Calculated properties

[r²SCAN+rVV10] Al2Ca3As4 (space group #15): net magnetic moment = 0.00 μB/atom
[r²SCAN] Ni9Te2S4 (space group #150): net magnetic moment = 0.00 μB/atom